At the DFT (r2SCAN) level, the v(Sb)^0 defect in MnP-type RhSb (under antimony-rich conditions) shows a unrelaxed formation energy of 2.66 eV and a change of net moment of 0.0 μB.

At the PBE0 level, Al on Hf's site next to Ta on Hf's site in monoclinic HfO2 in P21/c shows a binding energy (positive if they attract) (Al_Hf(0) + Ta_Hf(+1) → Al_Hf–Ta_Hf(+1)) of 0.19 eV, a binding energy (positive if they attract) (Al_Hf(-1) + Ta_Hf(+1) → Al_Hf–Ta_Hf(0)) of 0.41 eV, a binding energy (positive if they attract) (Al_Hf(-1) + Ta_Hf(0) → Al_Hf–Ta_Hf(-1)) of 0.11 eV and a binding energy (positive if they attract) (Al_Hf(-1) + Ta_Hf(-1) → Al_Hf–Ta_Hf(-2)) of -0.08 eV.